Simulation summary

Crystal, Symmetry, Case, Theory, Remark, Result
PbSiC2, No. 25, -, DFT (r2SCAN), doubtful: it includes the strain energy of another functional's geometry, formation energy per atom 0.86 eV atom⁻¹
ZrMoN2, No. 164, +1.5% biaxial strain in the (0001) plane, SevenNet-0 (machine-learned potential), -, strain energy 6.556 meV per atom; mean in-plane normal stress in the tension-positive convention 6.139 GPa